Calculated properties

At the DFT-PBE level, a neutral Ge antisite on the Sn site (Ge_Sn) (site 2 of 2) in SnGe2 (P3m1) (supercell of 24 atoms, under germanium-rich conditions) shows a formation energy of 0.13 eV. According to DFT (LDA), a neutral Te vacancy (next to 3 Sc) in ScGe2SbTe5 (P3m1) (36-atom cell, from the pure elements) (remark: doubtful: it includes the strain energy of another functional's geometry) has a formation energy of 3.39 eV. At the DFT-PBE level, a neutral Se vacancy (V_Se) in WSeTe (P63mc) (24-atom supercell, referenced to the pure elements) (remark: doubtful: it includes the strain energy of another functional's geometry) shows a formation energy of 3.46 eV. According to PBE+D3(BJ), a neutral C vacancy in C2As2Te (P-3m1) (35-atom cell, from the pure elements) has a formation energy of -1.37 eV. According to DFT-PBE, a neutral Se antisite on the S site (Se_S) (site 3 of 4) in a sheet of HfSn2S4Se2 (27-atom supercell, referenced to the pure elements) has a formation energy of 0.17 eV. At the MACE-MPA-0 (machine-learned potential) level, a neutral Se vacancy in Sc2MnSe4 (Fd-3m) (28-atom cell, from the pure elements) shows a formation energy of 2.94 eV. According to DFT-PBEsol, a neutral F vacancy (V_F) (site 2 of 2) in RbBF4 (rubidium fluoroborate) (Cmcm) (36-atom supercell, referenced to the pure elements) has a formation energy of 6.51 eV. According to PBE+D3, a neutral Bi antisite on the Sb site (Bi_Sb) in a sheet of SnBiSbTe4 (28-atom supercell, referenced to the pure elements) (remark: doubtful: it includes the strain energy of another functional's geometry) has a formation energy of -0.29 eV. According to WC, neutral interstitial H (H_i) in C15 TaV2 (Fd-3m) (supercell of 24 atoms, under vanadium-rich conditions) (remark: doubtful: it includes the strain energy of another functional's geometry) has a formation energy of -0.94 eV. At the PET-MAD-S 1.6 (machine-learned potential) level, a neutral Ga antisite on the Al site (Ga_Al) in ZnAlGaSe4 (I-4) (35-atom supercell, referenced to the pure elements) shows a formation energy of 0.77 eV. At the EAM (force field) level, a neutral Co self-interstitial (Co_i) in fcc cobalt metal (27-atom supercell, referenced to the pure elements) shows a formation energy of 7.79 eV. At the PET-OMAD-S (machine-learned potential) level, a neutral Ge-on-C antisite in Ge2Si5C (I-4) (32-atom cell, from the pure elements) shows a formation energy of 0.51 eV. According to DFT-PBEsol, a neutral Cu vacancy (V_Cu) (site 1 of 2) in MgCu2GeTe4 (I-4) (32-atom supercell, referenced to the pure elements) has a formation energy of 0.44 eV. At the PBE+D4 level, a neutral Ga vacancy in GaAlAsSb (R3m) (under +0.8% of biaxial strain in the (0001) plane (on the ordered crystal's own axes), 28-atom cell, from the pure elements) (remark: doubtful) shows a formation energy of 2.22 eV. According to MACE-MPA-0 (machine-learned potential), a neutral Nb vacancy in TaNbN (P31m) (27-atom cell, from the pure elements) has a formation energy of 2.51 eV. At the PBE+D3(BJ) level, a neutral Ge vacancy (V_Ge) (next to 1 Cd and 3 Ge) in CdSnGe2Te2 (R3m) (24-atom supercell, referenced to the pure elements) shows a formation energy of 1.08 eV. According to optB86b-vdW, neutral interstitial F (F_i) in hexagonal tungsten silicide (P6222) (supercell of 27 atoms, under tungsten-rich conditions) (remark: doubtful: it includes the strain energy of another functional's geometry) has a formation energy of 2.72 eV. According to PBEsol+D3(BJ), a neutral Hg vacancy in LiHgP (R3m) (under +3% of biaxial strain in the (111) plane, 24-atom cell, from the pure elements) (remark: doubtful: it includes the strain energy of another functional's geometry) has a formation energy of 2.05 eV. At the PBEsol+D3(BJ) level, a neutral Ga vacancy in In3GaN4 (Pm) (32-atom cell, from the pure elements) (remark: doubtful: it includes the strain energy of another functional's geometry) shows a formation energy of 7.29 eV. At the DFT-r2SCAN level, a neutral Pd self-interstitial (Pd_i) in Pd (palladium) (Fm-3m) (27-atom supercell, referenced to the pure elements) shows a formation energy of 6.05 eV. At the PET-OMAD-S+D3(BJ) (machine-learned potential) level, a neutral Ba vacancy (V_Ba) in BaAg2O2 (I41/amd) (30-atom supercell, referenced to the pure elements) shows a formation energy of 6.77 eV. At the SevenNet-0 (machine-learned potential) level, a neutral O vacancy (V_O) (next to 2 Al and 1 Ge) in Al4GeO8 (C2/m) (26-atom supercell, referenced to the pure elements) shows a formation energy of 5.45 eV. According to PET-OMAD-S (machine-learned potential), a neutral Ge vacancy (site 5 of 6) in Ge6S2SeTe3 (P1) (24-atom cell, from the pure elements) has a formation energy of 0.27 eV. According to SevenNet-0 (machine-learned potential), a neutral Cs self-interstitial (Cs_i) in β-pyrochlore CsOs2O6 (36-atom supercell, referenced to the pure elements) (remark: doubtful) has a formation energy of -0.25 eV. At the PET-OMat-S (machine-learned potential) level, neutral interstitial Li (Li_i) in GeSb2SeTe3 (R3m) (28-atom supercell, referenced to the pure elements) (remark: doubtful: it includes the strain energy of another functional's geometry) shows a formation energy of -0.91 eV. According to DFT-PBEsol, a neutral O vacancy (V_O) (next to 2 Ge and 1 Hf) in HfTiGe2O8 (Immm) (36-atom supercell, referenced to the pure elements) has a formation energy of 4.50 eV. According to optB88-vdW, neutral interstitial O (O_i) in In5Sn (R32) (Sn-rich chemical potentials, 24 atoms per supercell, biaxial ε∥ = +2% in (0001)) (remark: doubtful: it includes the strain energy of another functional's geometry) has a formation energy of -1.92 eV. According to PET-OMat-S+D3(BJ) (machine-learned potential), a neutral Zn self-interstitial (Zn_i) in Sc4MgZnS8 (F-43m) (28-atom supercell, referenced to the pure elements) has a formation energy of 1.33 eV. According to LAK, a neutral Sn vacancy (V_Sn) in ordered Sn0.5Ge0.5O2 (Cmmm) (24-atom supercell, referenced to the pure elements) (remark: doubtful: it includes the strain energy of another functional's geometry) has a formation energy of 12.11 eV. According to DFT-r2SCAN, a neutral Mg vacancy (V_Mg) (site 2 of 4) in Mg7La (P4/mmm) (La-rich chemical potentials, 64 atoms per supercell, biaxial ε∥ = +2% in (001)) (remark: doubtful: it includes the strain energy of another functional's geometry) has a formation energy of 1.81 eV. According to DFT-PBEsol, a neutral As self-interstitial (As_i) in Al7As4Sb3 (R3m) (42-atom supercell, referenced to the pure elements) has a formation energy of 2.40 eV. According to vdW-DF-C09, a neutral Fe vacancy in LiFeP (P4/nmm) (24-atom cell, from the pure elements) has a formation energy of 1.56 eV.